Calculated properties

With rev-vdW-DF2, we obtain for Sb_Sn in SnTiS2Se2 (space group P2/m, #10) (on 1 of 4 sublattice sites) a density of electronic states g(E) within roughly 0.4 eV on either side of the Fermi level of 0.324 states/eV per atom.
Calculations on P_C (site 3 of 5) in Ta2NbTi2C5 (space group R3m, #160) (P doping level: 5%) with SCAN yield a density of electronic states g(E) within roughly 0.4 eV on either side of the Fermi level of 0.297 states/eV per atom.
With r²SCAN, we obtain for neutral V_Mo (site 2 of 2) in ordered W0.25Mo0.75N (space group P-3m1, #164) (32-atom simulation cell) a density of electronic states g(E) within roughly 0.4 eV on either side of the Fermi level of 0.363 states/eV per atom.
With PBE, we obtain for B_C (site 2 of 2) in ZrHf2C3 (space group Immm, #71) (on 1 of 15 sublattice sites) a density of electronic states g(E) within roughly 0.4 eV on either side of the Fermi level of 0.166 states/eV per atom.
With r²SCAN, we obtain for FeRuZnGe (space group I4/mmm) a density of electronic states g(E) within roughly 0.4 eV on either side of the Fermi level of 0.635 states/eV per atom, a spin polarization near the Fermi level of -36.96 % and a maximum local spin moment of 2.499 μ_B.
With LDA, we obtain for B_C in AlTi2C MAX phase (space group P63/mmc, #194) (on 1 of 8 sublattice sites) a density of electronic states g(E) within roughly 0.4 eV on either side of the Fermi level of 0.427 states/eV per atom.
With PBEsol, we obtain for La_Sr in BaSrSbVO6 (space group F-43m, #216) (on 1 of 4 sublattice sites) (remark: doubtful) a density of electronic states g(E) within roughly 0.4 eV on either side of the Fermi level of 0.382 states/eV per atom and a spin polarization near the Fermi level of 94.52 %.
Calculations on Cl_C (next to 3 Hf and 3 W) in W2Hf2C3 (space group R-3m, #166) (on 1 of 12 sublattice sites) with r²SCAN+SOC yield a density of electronic states g(E) within roughly 0.4 eV on either side of the Fermi level of 0.448 states/eV per atom.
Calculations on SnIn2Ag3 (space group P4/mmm, #123) with PBEsol yield a density of electronic states g(E) within roughly 0.4 eV on either side of the Fermi level of 0.352 states/eV per atom.
With LDA, we obtain for ZrCo2Si2 (space group I4/mmm, #139) a density of electronic states g(E) within roughly 0.4 eV on either side of the Fermi level of 0.574 states/eV per atom.
Calculations on NiPtGeSi (space group Pm) with r²SCAN+rVV10 yield a density of electronic states g(E) within roughly 0.4 eV on either side of the Fermi level of 0.307 states/eV per atom.
With PBE, we obtain for neutral Si_Co (site 1 of 2) in NiCo3Si8 (space group Cmmm, #65) (24-atom simulation cell) a density of electronic states g(E) within roughly 0.4 eV on either side of the Fermi level of 0.269 states/eV per atom.